Calculations on a surface S atom (bonded to 3 Zn, and to Hf of the adsorbate; 1.7 Å below the adsorbate-free surface's top heavy atom) beside the adsorbed product of the step S-H* + HfCl4 → S-HfCl3* + HCl on zinc-blende ZnS(110), with one H2S for each top Zn, a third of them split into SH and H (coverage 0.82 per nm²) with r2SCAN ΔSCF on r2SCAN+rVV10 geometries (remark: its lab check passed, but had no case like this; the surface is metastable, as it has a lower form; the product may have lower forms) yield a S 2p3/2 BE (vs. E_vac of the adsorbate-free surface, one-point calibration to experiment) of 166.55 eV, a ΔEB(S 2p3/2) relative to the substrate line of 0.18 eV, a S 2p3/2 BE shift from the substrate line (initial-state part only) of 0.12 eV and a ΔBE_final(S 2p3/2) vs. substrate peak of 0.06 eV.